Computed values

Sb4AsTe7 [P-3m1] by r2SCAN+rVV10 => volume-normalised absorption cross-section of a small spherical particle in water over 400–700 nm 6.6 μm²/μm³, volume-normalised absorption cross-section of a small spherical particle in water over 700–1350 nm 1.7 μm²/μm³
CoSc2Sb [P21/m] by r2SCAN => ω_p 0.33 eV, RMS Fermi velocity 1.66 ×10⁵ m/s, ρλ 853 ×10⁻¹⁶ Ω m², minimum unscreened plasma frequency 0.25 eV, plasma frequency along the direction where it is highest 0.45 eV, resistivity scaling figure of merit ρλ for the best axis 519 ×10⁻¹⁶ Ω m²
Sr2Cu2Sn [Immm] by r2SCAN => B_0 48 GPa
Ga2YLa2 [P4/mbm] by r2SCAN => g(E_F) 1.02 per eV per atom